amorphous indium zinc oxide with an atomic In:Zn ratio of 5:1, In atom (bonded to 5 O; 3.48 Å from the defect) at an O vacancy holding two H (charge 0; as two H on metals; the missing O was bonded to 2 In and 1 Zn; nearest metals Zn at 1.9 Å, In at 2.2 Å, In at 2.4 Å, Zn at 3.2 Å and In at 3.4 Å) by HSE06 on r2SCAN geometries (remark: such values missed their lab check, which had only other elements; a learned potential made the glass; the structure isn't a minimum in HSE06) => ¹¹⁵In quadrupolar coupling constant C_Q 325 MHz
TaN(001)/a-Al2O3/TaN(001) stack with 4.8 extra O atoms per nm², Ta atom (bonded to 1 O at 1.77 Å and 5 N at 2.12 to 2.38 Å; bonded to the added O; in the electrode's outer plane) at interstitial O (2.0 Å into the amorphous Al2O3 from the electrode's outer plane) in a stack by PBEsol ΔSCF on r2SCAN geometries (remark: atoms' shifts narrowly missed their lab check; one small model of the interface; the stack has a lower, rebuilt form; includes a wider rearrangement of the stack; atoms move off their sites) => ΔE_B(Ta 4f) relative to TaF5 vapor (solid referred to the Fermi level, vapor to the vacuum level) -10.63 eV, shift in the tantalum 4f binding energy from its average in the interior of the electrode in the structure without the defect 0.65 eV, tantalum 4f chemical shift excluding final-state screening, referred to the average photoemission line inside the electrode when the defect is not present 0.33 eV, screening contribution to the Ta 4f binding-energy shift, referenced to the average inside the electrode of the defect-free stack 0.32 eV
Ta-site Re in amorphous Ru50Ta50, mean value over the sites sampled by DFT-r2SCAN (remark: not checked against measurements; a learned potential made the glass; only 1 site gave a value; sites were chosen for an easy hop of the host's atom) => energy barrier for hopping into an adjacent Ta vacancy 1.29 eV
free-standing (101) slab of tetragonal (P42/nmc) Hf0.5Zr0.5O2 with 6 cation layers, indexed on a 3.6 × 3.6 × 5.2 Å cell, Hf and Zr in alternate planes, with 2 H2O taken up on each face, doped with 1 Ge for Hf per 45 Å² cell, dopants in the outermost cation layer at the face with the higher vacuum level before doping by r2SCAN+rVV10 (remark: not checked against measurements; sensitive to the arrangement of H; the k-mesh can miss a band edge) => ionisation potential at the surface with the higher vacuum level before doping 6.79 eV, ionization potential, face with the lower vacuum level before doping 6.65 eV, EA on the side with the higher vacuum level before dopant incorporation 2.22 eV, electron affinity on the side that had the lower vacuum level in the undoped film 2.09 eV, calculated band gap (counting any surface states) 4.56 eV
Ge(100)-(2×1), with one OH and one H on each dimer, and every OH on the same side of the row, Zr atom (in Cl3Zr; bonded to 3 Cl, and to 2 O of the surface) of the adsorbed product of the step O-H* + ZrCl4 → O-ZrCl3* + HCl, coverage 0.78 per nm² by r2SCAN ΔSCF on r2SCAN+rVV10 geometries (remark: its lab check passed, but had no case like this; its calibration, in a metal, may not carry over; the product may have lower forms; less sure, as electrons probably drifted into a level that the hole pulls down; less sure for a transition metal in a compound) => Zr 3d5/2 core-level binding energy (CLBE, from the surface's pre-adsorption vacuum level, aligned to one measured peak) 186.48 eV
rutile GeO2 (P42/mnm), Cd on Ge's site, in its lowest form at each charge by DD-r2SCAN (remark: the supercell may bias an open shell's anisotropy; not checked against measurements) => lowest eigenvalue of the elastic dipole tensor in charge state 0 (positive for lattice expansion) 13.3 eV, second-largest principal component of the elastic dipole tensor for charge state 0 (positive if the defect expands the lattice) 16.9 eV, highest principal component of the elastic dipole tensor, P_max (charge state 0, positive for expansion of the host) 23.4 eV
the aqueous cleavage of the Si-H bond of Si(SiH3)3-H (a cluster model of silicon) by OH⁻, 2 further explicit waters, etchant at 1 mol/L, associative path by ωB97M-V/C-PCM//B3LYP-D4 (remark: this method missed its lab check) => ΔG‡ at 25 °C (maximum rise in G from the reactants or any prior minimum) 56.6 kJ mol⁻¹, log10 of the Eyring rate constant per bond (s⁻¹) at 25 °C and 1 M etchant 2.9
As_Se-substituted γ-InSe (R3m) at an As fraction of 2% on the Se site, 3.4×10²⁰ cm⁻³, bulk van der Waals crystal, ordered neutral dopants on the site next to 3 In in the layer's lower half along z, lattice fixed at undoped-host r2SCAN+rVV10 values, 3m site, without spin-orbit coupling by r2SCAN on r2SCAN+rVV10 geometries (remark: the same calculation in HSE06 missed its lab check; another form is close in energy, and other methods may prefer it) => rigid-band blue shift of the absorption edge of the undoped host at the same hole density 0.469 eV, rigid-band optical mass of the undoped host at the same hole density 0.488 m₀, bare plasma energy for the same number of holes in the rigid bands of the undoped host 0.980 eV
Si–C bond breaking by HF2⁻ ions in aqueous solution for SiF3–CH2F, a cluster model of an unexposed or plasma-treated low-k dielectric film, 3 additional explicit water molecules, 1 M etchant, associative mechanism by ωB97M-V/SMD//B3LYP-D4 (remark: this method missed its lab check) => ΔG for forming the first intermediate, an adduct, from the separate reactants at 25 °C -29.0 kJ mol⁻¹, ΔG‡ of TS2 (Si–F bond making with H transfer, 25 °C) measured from the separated reactants -4.7 kJ mol⁻¹, second-intermediate free energy referenced to the free reactants (adduct, 25 °C) -17.2 kJ mol⁻¹, Gibbs energy of the third transition state relative to the separated reactants (Si-C breaks and 2 H transfers, 25 °C) 66.4 kJ/mol, Gibbs free energy change from the separated reactants to the product complex at 25 °C -162.2 kJ mol⁻¹
Mo(110)/w-Al0.67Sc0.33N(0001)/Mo(110) capacitor in short circuit, 8 cation planes thick, ordered alloy with zigzag chains of the rarer cation, bcc Mo strained to fit the film, single domain, with 1/3 O added for each outermost cation at its top interface, polarized toward the top interface, at the interface that the polarization points toward by r2SCAN+rVV10 (remark: not checked against measurements; an interface reacted) => interplanar distance from the film's interfacial cation layer to the nearest electrode plane 2.88 Å, rumpling of the electrode's first atomic plane 0.35 Å, electrode Bader charge (half nearest the interface) 0.97 e/nm², average Bader charge per N atom in the film's outermost N layer -2.15 e, average Bader charge per O atom in the film's outermost O layer -1.42 e, greatest out-of-plane protrusion of the film's N atoms past its interfacial cation layer 1.73 Å
threefold-coordinated Ge defect (bonded to three Ge) to which Cl is added, near the interface of GeO2 on (001)-oriented Ge, depth in Ge = 0.8 Å, relative to interface 1 by DFT-r2SCAN (remark: one site in one model; shallow levels aren't counted; a lower structure may be missing) => stable defect charge state q from VBM to CBM of Ge 0.00 e
polar orthorhombic (Pca21) HfO2 with Ba on 3.12% of the cation sites and Ta on 6.25% of the cation sites, stress-free, one quasi-random Hf29Ta2BaO64 cell by DFT-PBEsol => average clamped static dielectric constant 23.9, static dielectric constant along the long a axis at fixed strain 21.4, constant-strain static dielectric constant, b-axis component 27.0, ε_33^S (static, polar axis c) 23.5
orthorhombic Hf0.5Zr0.5O2 between W(001) electrodes with 6.0 more O per nm², O atom (bonded to 1 W at 1.94 Å and 2 Zr at 2.13 to 2.18 Å; 3.2 Å from the defect's centre; 2.0 Å into the orthorhombic Hf0.5Zr0.5O2 from the electrode's outer plane that the polarization points towards) at interstitial N (in the electrode's outer plane that the polarization points towards) in a stack by r2SCAN ΔSCF (remark: atoms' shifts narrowly missed their lab check; one small model of the interface; the stack has a lower, rebuilt form; atoms move off their sites; the oxide's binding energies are probably too high) => Fermi-level-referenced O 1s binding energy (calibrated with one measured line) 530.83 eV
cubic Mo (Im-3m), O_i–S_Mo defect pair, supercell, N_sites = 108 by PBEsol on rescaled r2SCAN geometries (remark: not checked against measurements; the interaction reaches far, so further shells and periodic images may matter; only an order of magnitude, with no vibrational entropy) => log₁₀ K_eq for the pairing reaction X + Y ⇌ XY at 100 °C (dilute limit, concentrations normalized per host atom) 22.3, log₁₀ K_eq for the pairing reaction X + Y ⇌ XY at 400 °C (dilute limit, concentrations normalized per host atom) 12.1
a Ga dangling bond (backed by three As) near the interface of Al2O3 on In0.5Ga0.5As(110), 1.2 Å into the In0.5Ga0.5As from interface 1, the upper (110) face of In0.5Ga0.5As against Al2O3, total charge 0, reaction: Ga• + H2 → Ga-H + H by r2SCAN+rVV10 (remark: one path at one site in one model; the released atom ends up bonded, not free; not checked against measurements) => energy barrier from the initial state to the transition state 0.58 eV
Si2Cl6* → 2SiCl3* step on Si-terminated CoSi2(111) + 5.4 Co/nm², 1.12 nm² of surface per periodic cell by harmonic transition-state theory on optB88-vdW//rev-vdW-DF2 (remark: the same calculation in rev-vdW-DF2 missed its lab check on clean surfaces' barriers; the path may rise further; only an estimate, as no saddle converged; may be too fast, as any rise to the separated fragments isn't counted) => log10(k_1/s⁻¹), forward step, T = 200 °C 11.3, log10(k_1/s⁻¹), forward step, T = 300 °C 11.5, log10(k_1/s⁻¹), forward step, T = 400 °C 11.6, base-10 logarithm of the reactive sticking coefficient at 300 °C 0.0
GaAs(110) with all Ga on-top sites singly occupied by OH and all As on-top sites by H, band of the Ga-O stretch of O bonded to Ga and Si (mixed with the Si-O stretch of O bonded to Ga and Si; one mode per cell) at the reacting site after the step O-H* + SiMe3(NMe2) → O-SiMe3* + HNMe2, cell covering 1.4 square nanometres by DFT-PBEsol (remark: not checked against measurements; the product may have lower forms) => IR intensity per cell from the dynamic dipole normal to the surface 0.5 km/mol
Zr adatom on free-standing 1H-MoSe2 monolayer with a MoSe_6 vacancy, one Mo removed with all six nearest Se by rev-vdW-DF2 on r2SCAN+rVV10 geometries (remark: not checked against measurements; the empty opening is metastable; leaving the opening costs more) => barrier to cross the sheet from its most stable binding site 0.43 eV
perovskite-phase BaTiO3 with Ca occupying 4 of the Ba sites and Hf occupying 4 of the Ti sites in 8 formula units, single quasi-random supercell, zero stress by DFT (LDA) (remark: not checked against measurements; the perovskite cell's tilts and polarity may come from its cation order) => ΔE vs. 0.5 BaTiO3 (perovskite) + 0.5 CaHfO3 (perovskite) 207.0 meV per formula unit
cubic GaP (F-43m), substitutional O on the P site at the Ga-core 30° Shockley partial, Burgers vector 1/6⟨112⟩, line along ⟨110⟩, glide plane (111), core structure: glide set, with its core atoms paired along the line, one defect per 15.4 Å of line by HSE06 on r2SCAN geometries (remark: not checked against measurements) => stable q (core site, E_F − E_V = E_g/2) 1 e, most stable charge state in the bulk with the Fermi level at mid-gap 1 e, bulk defect level (+1/0) above E_v 1.39 eV, bulk defect level (0/-1) above E_v 1.48 eV
amorphous indium zinc oxide with an atomic In:Zn ratio of 1:5, O atom (bonded to 4 Zn; 1.89 Å from the defect) at an O vacancy (charge +2; the missing O was bonded to 4 Zn; nearest metals Zn at 1.7 Å, Zn at 2.4 Å, Zn at 2.7 Å, Zn at 2.9 Å and In at 3.1 Å) by LAK on r2SCAN geometries (remark: such values missed their lab check; a learned potential made the glass; includes a lasting rearrangement of the glass) => ¹⁷O NMR quadrupolar coupling parameter C_Q 2.87 MHz
reactant complex of the gas-phase protolysis Ni(tmeda)Cl2 + CH3CH(CH3)OH → Ni(CH3CH(CH3)O)(tmeda)Cl + HCl, triplet; tmeda: tetramethylethylenediamine by ωB97X-D3(BJ) => relative entropy at 298 K and 1 bar (vs. separated reactants) -190.3 J/(mol K), Σq_Hirshfeld (atoms of reactant 1) -0.10 e, N_α − N_β on the first reactant fragment 1.95
vapor-phase conversion of WOF4 and GeH3 into WOF3 and GeH3F by an abstraction mechanism by ωB97X-D3(BJ) => d(Ge–F) of the new bond in the second product 1.75 Å, Ge-F Mayer BO (bond formed, product 2) 0.92, Hirshfeld charge of the germanium atom in the second product 0.41 e
bare Si(100) slab with p(2×2) dimer buckling, etch step CF3I(g) → CF3 (on 1 Si) + I (on 1 Si) (CF3I breaking its C-I bond), computational cell spanning 1.18 nm² in the surface plane by HSE06-D3(BJ)//r2SCAN+rVV10 (remark: its k-points omit Γ, so the gap may be too wide) => calculated gap between the highest occupied and lowest unoccupied levels of the thin slab before reaction, including surface states 0.80 eV, energy of the highest occupied state of the initial slab, referenced to vacuum -5.51 eV, slab LUMO energy vs. vacuum before the reaction step -4.71 eV, calculated band gap of the thin slab at the transition state, including surface states 0.82 eV, calculated bandgap of the thin slab with surface states in the adsorbed-product configuration 0.96 eV